Formula, Space group, Case, Method, Density of broken bonds [per nm²], Longitudinal elastic stiffness along the plane's normal [GPa]
tantalum phosphide, "I41md, no. 109", "cleavage fracture on (001) planes, structure type: NbAs, bulk layer spacing at the cut: 1.90 Å, terminations of the two faces: Ta/P", r2SCAN, 18.1, 312